Simulation summary

α-quartz SiO2 in P3221, B on Si's site next to interstitial Cu, net spin 0 μB at charge 0 and 1 μB at charge -1
functional: DD-r2SCAN
remark: one charge is never the lowest (negative U); such values missed their lab check
relaxation energy (charge 0, from the geometry of charge -1): 3.29 eV
Huang Rhys factor (charge 0, from the geometry of charge -1): 84
effective phonon energy (charge 0, along the 0/-1 configuration coordinate): 36 meV
effective phonon energy (charge -1, along the 0/-1 configuration coordinate): 33 meV
emission width at 0 K (hole capture at charge -1): 0.77 eV